According to ωB97M-V without VV10//ωB97X-D3(BJ), gaseous GaF2Br (name: bromodifluorogallium) has a permanent electric dipole moment of 1.54 D.
At the ωB97X-D3(BJ) level, gaseous Si(CH3)3(OSiH2OSiH2OSiH2N(CH3)2) shows a magnitude of the dipole moment of 1.37 D.
According to ωB97X-D3(BJ), gaseous CoH(CH3O)(CO)2(NO) (remark: spin-contaminated; a species has a lower, rearranged form) has a magnitude of the dipole moment of 1.87 D.
According to scalar-relativistic r²SCAN, the bromine–silver neutral-atom pair in isolation (lowest electronic state found, positive if the Ag end is positive) has a μ(R = 0.7 Å) of 0.90 D, a μ(R = 0.8 Å) of -0.87 D, a μ(R = 0.9 Å) of -1.01 D, a μ(R = 1 Å) of -0.16 D, a μ(R = 1.1 Å) of 0.66 D and a μ(R = 1.2 Å) of 1.32 D.
According to scalar-relativistic r²SCAN, the beryllium–scandium neutral-atom pair in isolation (lowest electronic state found, positive if the Sc end is positive) has a μ(R = 1.3 Å) of 4.64 D, a μ(R = 1.4 Å) of 4.31 D, a μ(R = 1.5 Å) of 4.10 D, a μ(R = 1.6 Å) of 3.54 D, a μ(R = 1.8 Å) of 3.11 D and a μ(R = 2 Å) of 1.66 D.
According to PBE0-D3(BJ), gaseous WF5(NEtMe) has a permanent electric dipole moment of 5.64 D, an energy of the highest occupied molecular orbital of -8.19 eV, a computed HOMO/LUMO gap, ΔEH-L of 4.47 eV, a ZPE of 322.2 kJ/mol, a standard absolute molar entropy, 298 K of 484 J/(mol K) and a harmonic frequency of the mode with the highest IR intensity of 679 cm⁻¹.
At the ωB97X-D3(BJ) level, gaseous Ni(NH2NH)Cl (remark: a ground state's spin is unsure) shows a magnitude of the dipole moment of 5.96 D.
According to rev-vdW-DF2, gaseous Al2(C12H18N2O2)(Me)4 (C12H18N2O2 has SMILES CC([O-])=CC(C)=NCCN=C(C)C=C(C)[O-]) (from the crystal with space group P-1, 1 formula unit per primitive cell) has a dipole moment magnitude of 0.00 D, a lowest harmonic frequency of 9 cm⁻¹, a ⟨Al–O⟩ of 1.822 Å, a ⟨Al–N⟩ of 1.953 Å and a ⟨Al–C⟩ of 1.974 Å.
At the scalar-relativistic r²SCAN level, the fluorine–tantalum neutral-atom pair in isolation (lowest electronic state found, positive if the Ta end is positive) shows a μ(R = 0.5 Å) of 1.37 D, a μ(R = 0.6 Å) of 0.86 D, a μ(R = 0.7 Å) of -0.16 D, a μ(R = 0.8 Å) of -4.17 D, a μ(R = 0.9 Å) of -4.62 D and a μ(R = 1 Å) of -3.74 D.
At the PBE0-D3(BJ) level, gaseous PH2(NCO) shows a permanent electric dipole moment of 2.18 D, an energy of the highest occupied molecular orbital of -7.56 eV, a computed HOMO/LUMO gap, ΔEH-L of 6.88 eV, a ZPE of 82.0 kJ/mol, a standard absolute molar entropy, 298 K of 296 J/(mol K) and a harmonic frequency of the mode with the highest IR intensity of 2398 cm⁻¹.
At the ωB97X-D3(BJ) level, gaseous TiCl4 shows a magnitude of the dipole moment of 0.00 D.
At the ωB97M-V without VV10//ωB97X-D3(BJ) level, gaseous SOF (name: fluorooxosulfur) shows a permanent electric dipole moment of 1.75 D.